According to DD-r²SCANH with spin-orbit coupling, Hg3BeS4 (space group I-42m) has an offset of the lowest direct gap above the band gap computed with DD-r²SCANH of 0.00 eV.
At the DD-r²SCANH with spin-orbit coupling level, tetragonal TaRhO4 (space group I41md, #109) shows an offset of the lowest direct gap above the band gap computed with DD-r²SCANH of 0.03 eV.